Ti-Ir compound TiIr (space group P4/mmm) by vdW-DF-cx -> density of states within about 0.2 eV of the Fermi energy 0.978 states/eV per atom, mean Fermi speed 4.260 10⁵ m/s
hafnium zirconium vanadium sulfide HfZrVS₆ (space group Cm), ferromagnetic by BEEF-vdW -> net magnetization 0.11 μB per atom
calcium cobalt platinum nitride Ca₂CoPtN (space group P4/mmm) by HSE06 -> lowest optical phonon frequency at Γ (imaginary shown as negative) 47.80 cm-1
Pb₄SnS₂Se₃ (space group R3̄m), under biaxial strain of +1% in the (0001) plane by r2SCAN -> theoretical band gap Eg 0.34 eV